Simulation summary

crystal & symmetry & system & theory & remark & A({100})/A$_{total}$ from the Wulff construction [%] \\
\hline
cubic Pt$_{4}$ThK & #216 & face: (1 0 0) & DFT-r2SCAN & with most of the surface rearranged & 58 \\
cubic HgTe & #216 & face: (1 0 0) & r2SCAN+rVV10 & - & 43 \\
cubic Ge$_{15}$P$_{8}$Te$_{3}$Se & #223 & face: (1 0 0) & r2SCAN+rVV10 & with most of the surface rearranged & 11 \\